Within detailed balance with unit sticking on optB88-vdW//rev-vdW-DF2, CH3OH adsorbed on Al/Ru-terminated RuAl(110) (remark: the same calculation in rev-vdW-DF2 missed its lab check on binding energies) is found to have a log10(k_des/s⁻¹) at 200 °C of 9.1, a log10(k_des/s⁻¹) at 300 °C of 10.2 and a log10(k_des/s⁻¹) at 400 °C of 11.0.
Within r2SCAN meta-GGA, an O atom (bonded to 3 Zn; 3.37 Å from the defect) at interstitial H (charge +1; as a hydroxyl; nearest metals Zn at 2.3 Å, Zn at 2.3 Å, Zn at 2.5 Å, Zn at 2.6 Å and Zn at 2.6 Å) in amorphous gallium-zinc oxide (1:5 Ga:Zn) (remark: not checked against measurements; a learned potential made the glass; without the cell's charged background, about 0.2 eV higher per unit of positive charge; with the core hole its sign may differ) is found to have an O 1s binding energy shift in the initial-state approximation, relative to the O mean in the pristine film of -0.17 eV and an initial-state ΔBE(O 1s) vs. the same atom without the defect of 0.31 eV.